clean (0001) surface of ruthenium, reaction [C2H5O]* + Ru(dmbd)(CO)3 → [C2H5O]Ru(dmbd)(CO)2* + CO (Ru(dmbd)(CO)3 = tricarbonyl(2,3-dimethylbutadiene)ruthenium) at a full inhibitor layer of ethanol (bound by EtOH → C2H5O* + ½ H2; 5.7 per nm²), 1.57 nm² cell, gas at 10 Pa | transition-state theory on r2SCAN+rVV10 (remark: not checked against measurements; a spectator ligand has slipped on or left its metal; an unconfirmed saddle; other bonds change too; the separated products may be too high; with estimated vibrations) | lg(r$_{net}$ / s⁻¹) per site, competing pathways excluded, T = 150 °C: -20.4 | lg(r$_{net}$ / s⁻¹) per site, competing pathways excluded, T = 250 °C: -17.0 | lg(r$_{net}$ / s⁻¹) per site, competing pathways excluded, T = 350 °C: -14.7
non-crystalline Si$_{3}$N$_{4}$ with 4.3 surface NH$_{2}$ and 4.3 surface NH per square nanometer, reaction [C2H3O2]* + HfCl4 → Cl* + [C2H3O2]HfCl3 at a full inhibitor layer of acetic acid (bound by AcOH + NH2* → C2H3O2* + NH3; 4.3 per nm²), 1.16 nm² cell, gas at 10 Pa | transition-state theory on r2SCAN+rVV10 (remark: not checked against measurements; its edge-sharing tetrahedra may be unusually reactive; one patch of a glass that a learned potential made; the slab has a lower form; with estimated vibrations) | lg(r$_{net}$ / s⁻¹) per site, competing pathways excluded, T = 150 °C: -21.0 | lg(r$_{net}$ / s⁻¹) per site, competing pathways excluded, T = 250 °C: -14.5 | lg(r$_{net}$ / s⁻¹) per site, competing pathways excluded, T = 350 °C: -10.1
clean (111) surface of copper, reaction Ru(EtCp)2 → C14H17Ru* + H* (by C-H scission; Ru(EtCp)2 = bis(ethylcyclopentadienyl)ruthenium) at a full inhibitor layer of trichloro(propyl)silane (bound by Si(nPr)Cl3 → SiC3H7Cl2* + Cl*; 2.0 per nm²), less one molecule per cell,, 1.48 nm² cell, gas at 10 Pa | transition-state theory on optB88-vdW//r2SCAN+rVV10 (remark: not checked against measurements; an unconfirmed saddle; assumes that the H is carried off; the inhibitors move aside, over an unknown barrier; with estimated vibrations) | lg(r$_{net}$ / s⁻¹) per site, competing pathways excluded, T = 150 °C: 0.2 | lg(r$_{net}$ / s⁻¹) per site, competing pathways excluded, T = 250 °C: 1.0 | lg(r$_{net}$ / s⁻¹) per site, competing pathways excluded, T = 350 °C: 0.8
a-HfO$_{2}$ with a surface OH coverage of 6.7 per nm², reaction O-H* + HfCp2Me2 → O-Hf(C5H5)Me2* + CpH (HfCp2Me2 = bis(cyclopentadienyl)dimethylhafnium) at a full inhibitor layer of trimethoxy(propyl)silane (bound by Si(nPr)(OMe)3 + H* → SiC5H13O2* + CH4O; 2.5 per nm²), 1.19 nm² cell, gas at 10 Pa | transition-state theory on rev-vdW-DF2//r2SCAN+rVV10 (remark: not checked against measurements; from a constrained structure, not a true saddle; one patch of a glass that a learned potential made; other bonds change too; the final products' energy is unknown; with estimated vibrations) | lg(r$_{net}$ / s⁻¹) per site, competing pathways excluded, T = 150 °C: -44.8 | lg(r$_{net}$ / s⁻¹) per site, competing pathways excluded, T = 250 °C: -36.8 | lg(r$_{net}$ / s⁻¹) per site, competing pathways excluded, T = 350 °C: -31.3